Calculated properties

compound  system  method  remark  E_act vs. separately adsorbed reactants [eV]
reaction Ir(EtCp)(chd)* + O* → Ir(chd)* + cyclo[C(CH2CH3)(O)CHCHCHCH]* on Ir(211) precovered with 7.7 O per nm²  1.82 nm² cell, chd: 1,3-cyclohexadiene  r2SCAN+rVV10//rev-vdW-DF2  the same calculation in rev-vdW-DF2 missed its lab check on clean surfaces' barriers; an adsorbate's ring lies on the surface, and has nearly left its metal; the path may rise further; only an estimate, as no saddle converged  3.35
the reaction CHCHCCHCCH* + O* → CHCCHCCHC* + OH* on Rh(100)  -  rev-vdW-DF2  this method missed its lab check  1.18
surface reaction Al(C2H5)3* + CuCl* → Al(C2H5)3Cl* + Cu* on an Al/Cu-terminated θ-CuAl2(101) slab  -  RPBE//rev-vdW-DF2  the path's real top is probably higher; only an estimate, as no saddle converged  0.87
the reaction SiBr* + H* → HBr* + Si* on Si-terminated ZrSi2(021) (axes c < a < b)  -  rev-vdW-DF2  this method missed its lab check; only an estimate, as no saddle converged  1.73
the reaction Al(CH3)2Cl* + RuCl4* → Al(CH3)2Cl2* + RuCl3* on Al/Ru-terminated RuAl(110)  -  optB88-vdW//rev-vdW-DF2  the same calculation in rev-vdW-DF2 missed its lab check; close to its periodic image, so may depend on the cell's size; only an estimate, as no saddle converged; further bonds break past the saddle  1.47
reaction Sc(MeCp)3* + H* → Sc(MeCp)2* + MeCpH* on Sc/Si-terminated ScSi(010) (axes c < a < b)  MeCpH: 1-methylcyclopentadiene  RPBE//rev-vdW-DF2  an adsorbed state has a lower form, perhaps behind a barrier; the saddle is only one stage's, and another may be higher; DFT didn't follow the whole path  1.15
the reaction MoCl5* + Zn* → MoCl4* + ZnCl* on Mo(110) precovered with 14.3 Zn per nm²  1.12 nm² cell  RPBE//rev-vdW-DF2  close to its periodic image, so may depend on the cell's size; the path may rise further; only an estimate, as no saddle converged  0.43
reaction Si3H8* + F* → SiH3SiH2SiH2* + HF* on Si-terminated PtSi(011) (axes b < a < c) precovered with 5.1 F per nm²  A = 1.58 nm²  optB88-vdW//rev-vdW-DF2  the same calculation in rev-vdW-DF2 missed its lab check on clean surfaces' barriers; it may split as it lands; the surface itself rearranges  2.13
reaction Pt(Cp)* + O* → Pt* + cyclo[CH(O)CHCHCHCH]* on Pt(111)  -  optB88-vdW//rev-vdW-DF2  the same calculation in rev-vdW-DF2 missed its lab check; the saddle is only one stage's, and another may be higher; a much lower path may exist; DFT didn't follow the whole path  1.40
Al(CH3CH(CH2)CH3)3(ads) + CuI(ads) → Al(CH3CH(CH2)CH3)3I(ads) + Cu(ads) on η2-CuAl(001) with mixed Al/Cu termination, axes b < c < a  -  RPBE//rev-vdW-DF2  a pose with a barely broken bond is lower; only an estimate, as no saddle converged  1.18
ZrCl4* + AlCl3* → AlCl4* + ZrCl3* over Al-terminated ZrAl3(110) in the D0_23 structure  -  rev-vdW-DF2  this method missed its lab check; a much lower path may exist; further bonds break past the saddle  1.86